Computed values

F4OV2 (#15)
functional: r2SCAN+U
rms displacement of F along the a axis at 298 K: 0.105 angstrom
b-axis RMS displacement of F at 298 K: 0.097 angstrom
F c-axis RMS displacement at 298 K: 0.093 angstrom

Al2CaH4O8Si (#88)
functional: r2SCAN meta-GGA
Ca c-axis RMS displacement at 298 K: 0.072 angstrom
rms displacement of Ca perpendicular to c at 298 K: 0.076 angstrom
Al c-axis RMS displacement at 298 K: 0.064 angstrom
rms displacement of Al perpendicular to c at 298 K: 0.069 angstrom
H c-axis RMS displacement at 298 K: 0.183 angstrom
rms displacement of H perpendicular to c at 298 K: 0.141 angstrom

Cs2P2S6 (Immm)
functional: r2SCAN+rVV10
rms displacement of S along the a axis at 298 K: 0.152 angstrom
b-axis RMS displacement of S at 298 K: 0.186 angstrom
S c-axis RMS displacement at 298 K: 0.158 angstrom

BCa2HN2 (#62)
functional: r2SCAN meta-GGA
rms displacement of N along the a axis at 298 K: 0.101 angstrom
b-axis RMS displacement of N at 298 K: 0.107 angstrom
N c-axis RMS displacement at 298 K: 0.096 angstrom
rms displacement of H along the a axis at 298 K: 0.152 angstrom
b-axis RMS displacement of H at 298 K: 0.155 angstrom
H c-axis RMS displacement at 298 K: 0.163 angstrom

BiSbSe3 (#62)
functional: r2SCAN+rVV10
rms displacement of Se along the a axis at 298 K: 0.134 angstrom
b-axis RMS displacement of Se at 298 K: 0.118 angstrom
Se c-axis RMS displacement at 298 K: 0.126 angstrom

CuGd2RbSe4 (#63)
functional: r2SCAN+rVV10
rms displacement of Cu along the a axis at 298 K: 0.124 angstrom
b-axis RMS displacement of Cu at 298 K: 0.121 angstrom
Cu c-axis RMS displacement at 298 K: 0.112 angstrom
rms displacement of Se along the a axis at 298 K: 0.090 angstrom
b-axis RMS displacement of Se at 298 K: 0.099 angstrom
Se c-axis RMS displacement at 298 K: 0.104 angstrom

Ag3Cu3P2S8 (#1)
functional: r2SCAN meta-GGA
rms displacement of Ag along the a axis at 298 K: 0.146 angstrom
b-axis RMS displacement of Ag at 298 K: 0.177 angstrom
Ag c-axis RMS displacement at 298 K: 0.176 angstrom
rms displacement of Cu along the a axis at 298 K: 0.127 angstrom
b-axis RMS displacement of Cu at 298 K: 0.141 angstrom
Cu c-axis RMS displacement at 298 K: 0.135 angstrom

CrMgN4Zn2 (#31)
functional: r2SCAN meta-GGA
rms displacement of Mg along the a axis at 298 K: 0.076 angstrom
b-axis RMS displacement of Mg at 298 K: 0.080 angstrom
Mg c-axis RMS displacement at 298 K: 0.086 angstrom
rms displacement of Zn along the a axis at 298 K: 0.079 angstrom
b-axis RMS displacement of Zn at 298 K: 0.077 angstrom
Zn c-axis RMS displacement at 298 K: 0.079 angstrom